{"formula": "FeGe2", "sg": "I4/mcm", "case": "-1.5% uniaxial strain along [001]", "xc": "DFT (r2SCAN)", "lattice constant a [Å]": 5.934, "unit-cell edge length c [Å]": 4.835, "crystal density [g cm⁻³]": 7.845, "nearest-neighbor distance averaged over all atoms [Å]": 2.506, "minimum distance from Fe to its nearest neighbors [Å]": 2.418, "longest Fe–X distance (X = first-shell neighbor) [Å]": 2.550, "expt.": "unstrained FeGe2 (CuAl2 type, I4/mcm): a = 5.899 Å; unstrained FeGe2 (tetragonal, I4/mcm): density = 7.7 g/cm³"}
{"formula": "tetragonal RuU₂C₂", "sg": "I4/mmm, tetragonal", "xc": "MGGAC", "DOS within ~0.2 eV of EF [states/eV per atom]": 0.654, "spin polarization near the Fermi level [%]": 56.86, "largest single-site spin moment (m_max) [μ_B]": 1.316}
{"formula": "CuAlTe2", "sg": "Pmn21", "xc": "MACE-MPA-0 (machine-learned potential)", "configurational energy (I4̄2d ordering taken as zero) [meV per atom]": 59.55}
{"formula": "PuTe", "sg": "Pm-3m", "xc": "vdW-DF-cx+SOC", "DOS within ~0.2 eV of EF [states/eV per atom]": 2.102, "largest single-site spin moment (m_max) [μ_B]": 5.178, "magnitude of the largest atomic orbital magnetic moment [μ_B]": 2.272}
{"formula": "orthorhombic CrC", "sg": "Cmcm, orthorhombic", "case": "on the lattice of CrB", "xc": "r²SCAN-L", "computed Eg [eV]": 0.0}
{"formula": "monoclinic AlMg₂NaSeS₃", "sg": "Cm, monoclinic", "case": "-2% biaxial strain in the (010) plane", "xc": "DFT (r2SCAN)", "electron effective mass m* [m_e]": 0.27}
{"formula": "tetragonal NiMnTa₂", "sg": "P4/mmm, tetragonal", "case": "on the lattice of Ta2MnRu", "xc": "SOGGA", "DOS within ~0.2 eV of EF [states/eV per atom]": 0.987, "average vF [10⁵ m/s]": 3.010}
{"formula": "rhombohedral SnSc₂PtO₆", "sg": "R3, rhombohedral", "xc": "DFT (r2SCAN)", "crystal density [g cm⁻³]": 6.790, "nearest-neighbor distance averaged over all atoms [Å]": 2.070, "lattice constant a [Å]": 5.367, "unit-cell edge length c [Å]": 14.70, "avg. NN distance at the Sc site (6 neighbors) [Å]": 2.143}